Na2BaAu4 in I4/mmm was studied in r2SCAN, where its shortest Na–Na distance equals 2.75 Å, its shortest Au–Au distance equals 2.97 Å and its nearest-neighbour Ba–Au distance equals 3.31 Å.
Within r2SCAN, Co9HfMg2 in R-3m, #166 is found to have a shortest Co–Co distance of 2.37 Å, a nearest-neighbour Hf–Co distance of 2.77 Å and a nearest-neighbour Mg–Co distance of 2.79 Å.